Relaxed structures from a DFT study of interstitial Pt at the 90° Shockley partial in Si (Fd-3m)

They can include metastable forms and reference structures, such as a clean host or a free molecule. Learned potentials proposed many of the starting structures, and made any amorphous part.

The defect in the dipole's cell (PtSi576, charge -1, net moment 1 μB), relaxed in r2SCAN:
577
Lattice="18.8433 -18.9121 -0.0004 21.0148 18.9121 -0.0003 0 0 15.3992" pbc="T T T"
Si 16.464 -12.984 0.028
Si 23.089 -12.997 0.039
Si 18.676 -12.208 0.028
Si 25.263 -12.164 0.036
Si 11.955 -9.802 0.015
Si 7.476 -6.65 0.038
Si 9.705 -5.78 0.037
Si 31.738 -2.781 0.033
Si 30.863 3.53 -0.001
Si 30.788 5.9 0.007
Si 33.006 6.731 0.022
Si 28.5 9.865 0.017
Si 15.15 12.186 0.024
Si 21.752 12.207 0.024
Si 17.33 13.003 0.021
Si 23.968 12.994 0.034
Si 21.013 -16.155 0.083
Si 16.571 -15.344 0.058
Si 9.694 -3.366 0.059
Si 5.063 -2.75 0.092
Si 25.71 -0.576 0.138
Si 31.498 -0.417 0.071
Si 37.947 -0.39 0.146
Si 35.376 2.778 0.061
Si 8.655 2.891 0.123
Si 4.347 3.563 0.09
Si 17.228 15.356 0.057
Si 23.867 15.355 0.071
Si 19.408 16.162 0.071
Si 4.737 -0.395 0.239
Si 2.481 0.399 0.164
Si 35.693 0.415 0.183
Si 9.098 0.613 0.521
Si 27.919 -0.713 1.161
Si 11.364 0.622 1.438
Si 28.472 -2.932 1.735
Si 15.753 -0.395 1.707
Si 13.146 -3.469 1.827
Si 15.445 -2.739 1.83
Si 22.309 -0.403 1.84
Si 18.013 0.393 1.777
Si 18.302 2.741 1.828
Si 25 2.717 1.846
Si 11.786 2.904 1.788
Si 27.339 3.41 1.805
Si 20.54 3.544 1.845
Si 14.001 3.594 1.81
Si 14.06 5.934 1.846
Si 21.925 -9.876 1.922
Si 15.303 -9.818 1.921
Si 28.518 -9.802 1.87
Si 24.117 -9.087 1.917
Si 10.819 -9.013 1.944
Si 17.53 -9.049 1.916
Si 24.106 -6.759 1.889
Si 30.713 -6.768 1.856
Si 17.548 -6.69 1.882
Si 26.312 -6.048 1.877
Si 19.775 -5.909 1.881
Si 32.875 -5.919 1.933
Si 13.083 -5.847 1.877
Si 26.325 -3.748 1.859
Si 19.866 -3.553 1.854
Si 22.091 -2.758 1.858
Si 24.521 0.393 1.87
Si 27.371 5.816 1.863
Si 20.647 5.903 1.874
Si 29.616 6.639 1.933
Si 16.266 6.705 1.868
Si 22.881 6.691 1.884
Si 9.692 6.794 1.863
Si 29.615 9.042 1.942
Si 16.28 9.051 1.899
Si 22.907 9.055 1.913
Si 11.897 9.822 1.863
Si 25.138 9.841 1.92
Si 18.478 9.854 1.909
Si 18.434 12.21 1.941
Si 17.697 -16.146 1.995
Si 19.894 -15.359 2
Si 13.124 -12.961 1.959
Si 19.783 -13.007 1.961
Si 15.345 -12.181 1.951
Si 21.979 -12.222 1.96
Si 10.826 -6.612 1.951
Si 6.318 -5.884 1.968
Si 32.783 -3.565 1.982
Si 6.244 -3.513 2.004
Si 34.953 -2.768 1.987
Si 8.465 -2.647 2.019
Si 32.355 0.462 2.041
Si 5.445 2.763 2.025
Si 32.023 2.785 1.955
Si 34.24 3.594 1.979
Si 7.576 3.654 2.036
Si 7.514 5.985 1.968
Si 25.109 12.213 1.953
Si 20.634 13 1.952
Si 20.526 15.357 1.989
Si 22.725 16.147 2.001
Si 1.408 -0.404 2.08
Si 34.583 -0.427 2.105
Si 39.015 0.407 2.066
Si 5.807 0.416 2.188
Pt 30.054 -0.071 2.279
Si 8.088 -0.31 2.38
Si 12.386 -0.303 3.432
Si 27.919 0.312 3.534
Si 14.679 0.404 3.609
Si 29.551 -3.7 3.706
Si 12.025 -2.643 3.744
Si 19.046 -0.404 3.732
Si 25.638 -0.42 3.726
Si 15.011 2.748 3.727
Si 10.786 3.753 3.738
Si 18.631 -9.848 3.847
Si 25.217 -9.846 3.847
Si 20.843 -9.063 3.843
Si 27.418 -9.083 3.809
Si 14.168 -9.042 3.842
Si 27.401 -6.771 3.804
Si 14.19 -6.664 3.808
Si 20.858 -6.706 3.812
Si 29.595 -6.018 3.753
Si 16.441 -5.903 3.803
Si 23.069 -5.914 3.809
Si 23.155 -3.557 3.783
Si 16.535 -3.542 3.766
Si 18.788 -2.756 3.776
Si 25.371 -2.782 3.76
Si 21.279 0.408 3.765
Si 28.394 2.644 3.771
Si 21.622 2.753 3.771
Si 17.235 3.537 3.756
Si 23.893 3.536 3.772
Si 17.335 5.894 3.787
Si 23.99 5.899 3.805
Si 10.788 6.058 3.776
Si 13.005 6.743 3.774
Si 19.551 6.695 3.801
Si 26.248 6.653 3.794
Si 26.267 9.041 3.834
Si 12.998 9.066 3.786
Si 19.576 9.054 3.829
Si 21.792 9.845 3.841
Si 15.19 9.855 3.817
Si 15.143 12.197 3.845
Si 21.011 -16.16 3.932
Si 16.564 -15.348 3.916
Si 16.461 -12.987 3.882
Si 23.084 -13.006 3.891
Si 18.675 -12.207 3.881
Si 25.257 -12.176 3.889
Si 11.93 -9.838 3.869
Si 7.476 -6.652 3.887
Si 9.705 -5.781 3.888
Si 9.696 -3.367 3.909
Si 31.689 -2.852 3.945
Si 5.065 -2.751 3.94
Si 35.365 2.773 3.916
Si 30.734 3.393 3.865
Si 4.345 3.557 3.94
Si 30.724 5.806 3.871
Si 32.955 6.679 3.879
Si 28.498 9.862 3.867
Si 21.753 12.206 3.871
Si 17.327 13.004 3.867
Si 23.969 12.993 3.881
Si 17.221 15.358 3.907
Si 23.869 15.354 3.918
Si 19.402 16.16 3.915
Si 37.915 -0.395 3.979
Si 2.481 0.395 4.012
Si 35.644 0.406 4.013
Si 8.659 2.891 3.973
Si 4.738 -0.396 4.087
Si 31.005 -0.64 4.367
Si 9.105 0.613 4.37
Si 11.371 0.623 5.29
Si 28.857 -0.673 5.429
Si 15.739 -0.396 5.569
Si 17.991 0.396 5.649
Si 11.789 2.906 5.639
Si 28.521 -9.817 5.727
Si 30.709 -6.77 5.685
Si 17.545 -6.696 5.733
Si 24.129 -6.727 5.737
Si 26.328 -5.969 5.718
Si 13.079 -5.85 5.728
Si 19.773 -5.909 5.733
Si 19.874 -3.551 5.704
Si 26.351 -3.64 5.696
Si 13.143 -3.471 5.68
Si 28.547 -2.958 5.659
Si 15.438 -2.74 5.685
Si 22.104 -2.748 5.706
Si 22.369 -0.397 5.672
Si 24.615 0.395 5.669
Si 18.299 2.743 5.682
Si 24.974 2.74 5.704
Si 20.538 3.548 5.699
Si 27.27 3.495 5.689
Si 14.005 3.594 5.661
Si 14.062 5.935 5.694
Si 20.645 5.906 5.725
Si 27.344 5.869 5.735
Si 16.268 6.706 5.713
Si 22.88 6.693 5.734
Si 9.694 6.782 5.717
Si 16.28 9.053 5.737
Si 11.894 9.82 5.704
Si 17.7 -16.146 5.843
Si 19.897 -15.357 5.849
Si 13.094 -13.008 5.806
Si 19.787 -13.003 5.811
Si 15.321 -12.206 5.8
Si 21.984 -12.213 5.81
Si 21.934 -9.862 5.772
Si 15.291 -9.837 5.77
Si 17.52 -9.057 5.766
Si 24.128 -9.064 5.767
Si 10.813 -9.017 5.796
Si 10.824 -6.615 5.802
Si 32.893 -5.976 5.784
Si 6.318 -5.885 5.816
Si 32.816 -3.645 5.83
Si 34.95 -2.754 5.83
Si 31.951 2.69 5.82
Si 34.18 3.534 5.827
Si 7.514 5.98 5.819
Si 29.601 6.637 5.788
Si 29.612 9.04 5.793
Si 22.907 9.056 5.762
Si 18.48 9.85 5.757
Si 25.139 9.838 5.765
Si 18.434 12.205 5.786
Si 25.11 12.211 5.799
Si 20.634 12.996 5.799
Si 20.526 15.354 5.832
Si 22.725 16.144 5.847
Si 6.245 -3.514 5.852
Si 8.466 -2.647 5.868
Si 1.399 -0.408 5.921
Si 34.555 -0.406 5.946
Si 39.001 0.402 5.898
Si 5.447 2.76 5.874
Si 7.576 3.651 5.885
Si 5.813 0.415 6.034
Si 32.254 0.341 6.062
Si 8.091 -0.311 6.227
Si 12.386 -0.302 7.289
Si 27.945 0.317 7.374
Si 14.679 0.406 7.473
Si 27.411 -6.745 7.639
Si 29.629 -6.065 7.621
Si 29.625 -3.764 7.58
Si 16.541 -3.54 7.616
Si 23.169 -3.543 7.634
Si 18.798 -2.752 7.626
Si 25.385 -2.759 7.619
Si 12.024 -2.642 7.596
Si 19.077 -0.403 7.579
Si 25.687 -0.41 7.565
Si 21.325 0.406 7.606
Si 28.387 2.656 7.6
Si 15.014 2.75 7.582
Si 21.621 2.755 7.626
Si 17.239 3.539 7.612
Si 23.88 3.545 7.635
Si 10.785 3.749 7.59
Si 17.336 5.898 7.639
Si 10.789 6.053 7.63
Si 13.004 6.744 7.621
Si 12.998 9.067 7.632
Si 16.459 -12.989 7.727
Si 23.089 -13 7.739
Si 18.674 -12.205 7.728
Si 25.261 -12.169 7.738
Si 11.928 -9.843 7.717
Si 18.634 -9.846 7.695
Si 25.222 -9.837 7.695
Si 20.847 -9.057 7.692
Si 27.419 -9.063 7.651
Si 14.166 -9.045 7.691
Si 14.191 -6.665 7.657
Si 20.867 -6.699 7.661
Si 7.474 -6.649 7.737
Si 16.442 -5.902 7.653
Si 23.079 -5.899 7.658
Si 9.703 -5.78 7.737
Si 30.725 3.387 7.724
Si 30.719 5.804 7.722
Si 23.983 5.907 7.661
Si 19.555 6.692 7.656
Si 26.232 6.684 7.663
Si 32.951 6.67 7.727
Si 19.577 9.051 7.68
Si 26.259 9.061 7.695
Si 15.198 9.832 7.67
Si 21.795 9.838 7.694
Si 28.496 9.866 7.717
Si 15.159 12.163 7.698
Si 21.754 12.201 7.72
Si 17.332 13.001 7.712
Si 23.97 12.988 7.73
Si 17.227 15.356 7.743
Si 21.017 -16.157 7.778
Si 16.56 -15.349 7.757
Si 9.694 -3.366 7.76
Si 31.751 -2.883 7.77
Si 5.064 -2.752 7.787
Si 37.927 -0.397 7.823
Si 2.489 0.397 7.846
Si 35.661 0.398 7.849
Si 35.362 2.761 7.756
Si 8.656 2.89 7.823
Si 4.349 3.561 7.788
Si 23.869 15.349 7.765
Si 19.408 16.157 7.759
Si 4.742 -0.397 7.929
Si 31.306 -0.594 8.096
Si 9.097 0.612 8.222
Si 29.07 -0.615 9.142
Si 11.361 0.622 9.14
Si 15.765 -0.394 9.423
Si 26.425 -3.593 9.536
Si 13.146 -3.468 9.528
Si 28.64 -2.898 9.483
Si 15.444 -2.737 9.534
Si 22.413 -0.391 9.528
Si 18.033 0.393 9.507
Si 24.667 0.403 9.522
Si 18.308 2.743 9.539
Si 11.787 2.903 9.489
Si 27.284 3.496 9.534
Si 14 3.598 9.51
Si 14.06 5.939 9.545
Si 15.327 -12.203 9.647
Si 15.295 -9.834 9.618
Si 21.947 -9.848 9.62
Si 28.52 -9.805 9.573
Si 17.525 -9.053 9.614
Si 10.815 -9.014 9.642
Si 24.142 -9.043 9.614
Si 30.73 -6.793 9.555
Si 17.551 -6.692 9.581
Si 24.156 -6.699 9.583
Si 10.825 -6.612 9.65
Si 32.913 -5.994 9.628
Si 19.782 -5.902 9.582
Si 26.363 -5.932 9.562
Si 13.081 -5.847 9.576
Si 19.885 -3.544 9.554
Si 22.117 -2.739 9.556
Si 24.989 2.748 9.557
Si 20.55 3.538 9.564
Si 20.649 5.899 9.583
Si 27.349 5.872 9.581
Si 29.603 6.646 9.635
Si 16.268 6.704 9.568
Si 22.885 6.682 9.601
Si 9.692 6.791 9.565
Si 16.282 9.049 9.596
Si 22.907 9.05 9.621
Si 29.613 9.047 9.641
Si 11.903 9.804 9.563
Si 25.136 9.84 9.629
Si 18.48 9.85 9.606
Si 18.437 12.205 9.633
Si 20.637 12.996 9.647
Si 17.711 -16.141 9.683
Si 19.905 -15.35 9.693
Si 13.101 -13.006 9.652
Si 19.795 -12.995 9.656
Si 21.992 -12.202 9.657
Si 6.315 -5.882 9.667
Si 32.858 -3.667 9.666
Si 6.241 -3.512 9.703
Si 34.985 -2.763 9.681
Si 8.462 -2.646 9.718
Si 39.04 0.41 9.726
Si 31.975 2.672 9.666
Si 5.445 2.762 9.724
Si 34.196 3.534 9.671
Si 7.575 3.652 9.735
Si 7.514 5.983 9.668
Si 25.106 12.213 9.656
Si 20.53 15.352 9.678
Si 22.729 16.144 9.694
Si 1.423 -0.405 9.758
Si 34.639 -0.41 9.812
Si 32.364 0.325 9.929
Si 5.802 0.414 9.885
Si 8.083 -0.311 10.079
Si 12.382 -0.302 11.132
Si 28.093 0.335 11.137
Si 14.674 0.408 11.31
Si 29.649 -3.743 11.427
Si 12.023 -2.642 11.443
Si 19.127 -0.404 11.443
Si 25.81 -0.405 11.399
Si 28.435 2.673 11.433
Si 15.01 2.752 11.428
Si 10.783 3.752 11.438
Si 18.643 -9.837 11.542
Si 25.226 -9.832 11.542
Si 27.421 -9.053 11.501
Si 14.173 -9.037 11.538
Si 20.856 -9.048 11.54
Si 14.195 -6.659 11.504
Si 20.88 -6.69 11.508
Si 27.417 -6.731 11.491
Si 29.635 -6.05 11.469
Si 16.447 -5.897 11.499
Si 23.094 -5.888 11.504
Si 16.546 -3.536 11.464
Si 23.196 -3.532 11.476
Si 18.804 -2.749 11.474
Si 25.421 -2.743 11.456
Si 21.406 0.392 11.491
Si 21.651 2.746 11.491
Si 17.234 3.541 11.46
Si 23.923 3.512 11.516
Si 17.333 5.899 11.492
Si 24 5.884 11.527
Si 10.788 6.056 11.477
Si 13.005 6.742 11.477
Si 19.55 6.696 11.505
Si 26.251 6.66 11.527
Si 13.001 9.063 11.493
Si 19.574 9.056 11.531
Si 15.199 9.838 11.526
Si 21.791 9.845 11.545
Si 21.014 -16.156 11.628
Si 16.585 -15.337 11.601
Si 16.474 -12.978 11.573
Si 23.089 -12.998 11.588
Si 18.686 -12.196 11.575
Si 25.261 -12.165 11.586
Si 11.936 -9.833 11.564
Si 7.473 -6.646 11.586
Si 9.703 -5.778 11.585
Si 9.693 -3.364 11.608
Si 31.804 -2.924 11.606
Si 5.062 -2.75 11.64
Si 35.396 2.774 11.596
Si 30.759 3.416 11.557
Si 4.347 3.562 11.638
Si 30.736 5.825 11.562
Si 32.966 6.684 11.572
Si 26.267 9.047 11.551
Si 28.497 9.871 11.565
Si 15.163 12.173 11.56
Si 21.751 12.207 11.573
Si 17.341 12.995 11.565
Si 23.966 12.994 11.584
Si 17.243 15.346 11.599
Si 23.865 15.355 11.619
Si 19.421 16.156 11.609
Si 38.003 -0.391 11.656
Si 2.476 0.397 11.706
Si 35.78 0.422 11.669
Si 8.655 2.891 11.673
Si 4.733 -0.395 11.785
Si 31.424 -0.635 11.886
Si 9.097 0.612 12.07
Si 29.242 -0.618 12.891
Si 11.363 0.622 12.988
Si 28.646 -2.861 13.322
Si 15.75 -0.393 13.256
Si 18.009 0.396 13.331
Si 11.785 2.904 13.338
Si 28.522 -9.806 13.418
Si 30.726 -6.773 13.411
Si 17.556 -6.684 13.427
Si 24.16 -6.694 13.433
Si 19.786 -5.9 13.427
Si 26.367 -5.91 13.413
Si 13.084 -5.844 13.424
Si 26.422 -3.563 13.395
Si 13.146 -3.467 13.376
Si 19.892 -3.54 13.397
Si 15.443 -2.736 13.379
Si 22.131 -2.743 13.401
Si 22.539 -0.406 13.416
Si 18.303 2.744 13.381
Si 25.061 2.71 13.444
Si 27.363 3.444 13.412
Si 20.542 3.546 13.401
Si 14 3.595 13.361
Si 27.381 5.84 13.446
Si 14.06 5.935 13.398
Si 20.646 5.905 13.427
Si 16.265 6.708 13.42
Si 22.881 6.691 13.441
Si 9.693 6.791 13.412
Si 11.901 9.819 13.416
Si 17.708 -16.14 13.54
Si 19.904 -15.35 13.546
Si 13.126 -12.978 13.498
Si 19.794 -12.994 13.508
Si 15.346 -12.186 13.493
Si 21.992 -12.201 13.507
Si 15.305 -9.819 13.466
Si 21.948 -9.847 13.469
Si 10.822 -9.006 13.49
Si 17.533 -9.046 13.461
Si 24.145 -9.04 13.462
Si 10.827 -6.606 13.497
Si 32.911 -5.976 13.493
Si 6.317 -5.883 13.518
Si 32.85 -3.645 13.548
Si 34.99 -2.763 13.526
Si 24.888 0.346 13.46
Si 32.03 2.729 13.48
Si 34.239 3.568 13.509
Si 7.514 5.984 13.516
Si 29.621 6.662 13.481
Si 16.279 9.055 13.453
Si 22.907 9.056 13.466
Si 29.617 9.057 13.486
Si 25.138 9.841 13.476
Si 18.479 9.852 13.46
Si 18.435 12.206 13.492
Si 25.107 12.214 13.505
Si 20.634 13 13.503
Si 20.526 15.357 13.538
Si 6.242 -3.512 13.554
Si 8.463 -2.647 13.569
Si 1.411 -0.402 13.63
Si 34.768 -0.396 13.603
Si 32.572 0.404 13.596
Si 39.02 0.41 13.61
Si 5.444 2.763 13.574
Si 7.574 3.653 13.584
Si 22.725 16.148 13.552
Si 5.803 0.415 13.736
Si 8.084 -0.31 13.928
Si 12.383 -0.303 14.981
Si 29.273 0.394 15.018
Si 14.676 0.405 15.158
Si 27.426 -9.052 15.343
Si 27.421 -6.73 15.335
Si 29.634 -6.01 15.323
Si 16.453 -5.891 15.348
Si 29.622 -3.69 15.277
Si 23.118 -3.6 15.334
Si 16.547 -3.532 15.309
Si 25.328 -2.875 15.349
Si 18.804 -2.75 15.316
Si 12.024 -2.643 15.293
Si 19.089 -0.402 15.255
Si 21.344 0.401 15.275
Si 15.01 2.749 15.277
Si 28.641 2.687 15.288
Si 21.634 2.751 15.32
Si 17.233 3.539 15.306
Si 23.902 3.531 15.332
Si 10.783 3.753 15.288
Si 17.334 5.897 15.339
Si 10.787 6.057 15.326
Si 13.003 6.744 15.326
Si 12.998 9.066 15.342
Si 18.629 -9.85 15.393
Si 25.227 -9.83 15.391
Si 20.84 -9.071 15.39
Si 14.188 -9.019 15.388
Si 20.851 -6.719 15.358
Si 14.203 -6.647 15.354
Si 23.059 -5.941 15.357
Si 23.994 5.896 15.358
Si 19.55 6.696 15.353
Si 26.249 6.66 15.361
Si 26.268 9.046 15.394
Si 19.575 9.056 15.382
Si 15.193 9.848 15.383
Si 21.791 9.846 15.393
